Computed values

monoclinic HfO2 [P21/c], Os on Hf's site, net spin 1 μB at charge -1 and 0 μB at charge -2; DD-r2SCAN (remark: the host also self-traps holes; such values missed their lab check); photoluminescence linewidth at 0 K for recombination of a valence-band hole with the defect in charge state -2 0.48 eV